Calculated properties

formula & space group & case & method & remark & result \\
\hline
Ag2Cu3F8 & C2/m & (110) surface, 15.3 Å film & GGA-PBEsol & - & surface energy 0.20 J/m2 \\
Ti2RuPt5 & Pbam & neutral Pt-on-Ru antisite, 32-atom cell & HSEsol & - & density of states within about 0.4 eV of the Fermi level 0.375 states/eV per atom \\
3R-CuAlO2 & - & Ni_Al center, site fraction 1/7 & HSE06 hybrid DFT & doubtful: it includes the strain energy of another functional's geometry & substitution energy 4.98 eV \\
KLiSO4 & P31c & Na substituting for Li, 1 in 6 & DD-r2SCANH & - & calculated widest gap near the Fermi level 10.04 eV; calculated gap between filled and empty levels 10.04 eV \\
MgTaPt2 & - & (110)-oriented slab, roughly 12 Å in thickness, outermost Mg sites occupied by Cd & HSE06 hybrid DFT & - & calculated band gap 0.00 eV \\
TlCdInBr6 & - & (11-20) film, about 10 Å thick & HSE06 hybrid DFT & - & calculated smallest direct gap 3.813 eV \\
ordered GeS0.5Te0.5 (010) surface & P21/m, no. 11 & 10.0 Å thick film & rSCAN & - & ionization potential 5.09 eV \\
Sr2Ag2Ga & C2/c & (100) surface, 20.0 Å film & HSE06 hybrid DFT & - & density of states within about 0.2 eV of the Fermi level 0.473 states/eV per atom \\
InB5P3As3 & Cm, no. 8 & neutral V_As center (next to 4 B), 36-atom simulation cell, with respect to the elemental phases & DFT-LDA & doubtful: it includes the strain energy of another functional's geometry & formation energy 4.27 eV \\
LaVNiP2 (100) surface & I-4m2, no. 119 & 5.7 Å thick film & HSE06 hybrid DFT & - & density of states within about 0.2 eV of the Fermi level 0.227 states/eV per atom; spin polarisation near the Fermi level 35.16 %; largest spin moment on one atom 2.140 μB \\
TiPtSTe3 & P3m1, no. 156 & - & r2SCAN+D3(BJ) & - & lattice constant a 3.846 Å; lattice constant c 11.67 Å \\
Zr4NbZn5 (110) surface & P4/mmm, no. 123 & 7.1 Å thick film & r2SCAN+SOC & - & work function 4.16 eV \\
In3GaSe3S & Pm, no. 6 & - & HSE06+D3(BJ) & - & electron effective mass 0.14 m_e \\
MgHgTe2 & P3m1 & - & r2SCAN meta-GGA & - & lattice constant a 4.615 Å; lattice constant c 7.514 Å \\
HfZrVSe6 & R3, no. 146 & - & HISS & - & largest spin moment on one atom 1.863 μB \\
Ru2CoCu2Al5 & P4mm, no. 99 & neutral Al_Ru center (next to 8 Al, 1 Co and 5 Ru), supercell size: 40 atoms & PBEsol+DMFT & - & largest lasting moment of a d shell in the paramagnet 0.297 μB; largest instantaneous moment of a d shell 1.368 μB \\
Ta5VMo4 (110) surface & P4/mmm, no. 123 & 6.8 Å thick film & WC & - & work function 4.50 eV \\
Mn3Fe3Ni & R3m, no. 160 & neutral Mn_Ni center, supercell size: 28 atoms & HSE06 hybrid DFT & - & density of states within about 0.4 eV of the Fermi level 0.333 states/eV per atom; spin polarisation near the Fermi level -36.75 %; net spin moment of the cell 86.72 μB; largest spin moment on one atom 3.834 μB \\
Mg9In2Sn & P4/mmm, no. 123 & neutral N_i center, supercell size: 24 atoms & OFR2 & - & density of states within about 0.4 eV of the Fermi level 0.397 states/eV per atom \\
UCu2As2 & P-3m1, no. 164 & - & PET-OMat-S (machine-learned potential) & - & volume 18.7 Å³/atom \\
W5Mo7 & C2/m & (100) surface, 20.0 Å film & r2SCAN meta-GGA & - & surface energy 3.26 J/m2 \\
BaSr3PBr5 & Imm2, no. 44 & - & GGA-PBEsol & - & volume 34.0 Å³/atom \\
CuInSn2 & P4/mmm, no. 123 & - & HISS & doubtful: it relaxed to a cell whose proportions differ from the given one's by over 8% & density of states within about 0.4 eV of the Fermi level 0.341 states/eV per atom \\
elpasolite-type K2LiFeF6 & Fm-3m & - & r2SCAN-L & - & calculated widest gap near the Fermi level 1.782 eV; calculated gap between filled and empty levels 1.782 eV \\